DFT results

formula, space group, case, method, remark, me* [m_0]
rhombohedral perovskite lanthanum gallate, -, -, TASK, -, 0.56
K4Ag2SbBi, Amm2, -, N12, -, 0.19
triclinic NbSe2Cl2, P-1, "2D sheet, 1-layer-thick film", rVV10, -, 1.63
rhombohedral CsRbO, R3m, -, GGA-PBEsol, -, 0.36
trigonal LaYCu2O4, P-3m1, -, r²SCAN, -, 0.86
monoclinic LuSc3C3, Cc, -, r²SCAN, -, 0.21
monoclinic Cs2SrSn2Se4, C2/m, -, PBEsol+D3, -, 0.33
Rb2PbGe2Se4, C2/m, -, GGA-PBEsol, -, 0.28
Li2SiF6, P321, -, r2SCAN+D3(BJ), -, 0.66
tetragonal AgHg2BSe4, I-4, -, EV93, doubtful: the gap is so narrow that the bands may be inverted, 0.04
rhombohedral Na4AgI5, R-3m, -, r2SCAN-L, -, 0.34
orthorhombic Cs2K4I5Br, Amm2, -, GGA-PBEsol, -, 0.35
SrCaNH, Imma, -, GGA-PBEsol, -, 0.62
tetragonal NaAg2Cl3, I4/mmm, -, GGA-PBEsol, -, 0.29
trigonal RbNaTeBr6, P312, -, r²SCAN, -, 1.49
rhombohedral BeZn4S3Te2, R3m, -, EV93, -, 0.22
rhombohedral La2SeF2Cl2, R-3m, "2D sheet, 1-layer-thick film", HSE06+D3, -, 0.50
trigonal LaTlI, P-3m1, -, rVV10, -, 0.72
H2P2ZrO6, P-3, -, TASK, doubtful, 1.53
Cs2AlH5, P4/mmm, -, r²SCAN, -, 0.61
monoclinic ZnHgSe2, Cm, -, r²SCAN, -, 0.04
rhombohedral Cs3RbSc4S8, R3m, -, GGA-PBEsol, -, 0.60
tetragonal SiSe2 (silicon diselenide), P-4m2, "2D sheet, 2-layer-thick film", SCAN+rVV10, -, 0.24
Tl2TeCl4IBr, I4, -, GLLB-SC, doubtful, 1.09